ordered In0.6Al0.4P0.2As0.8 (100) surface [Imm2], 8.3 Å slab
functional: r²SCAN
theoretical energy gap: 1.39 eV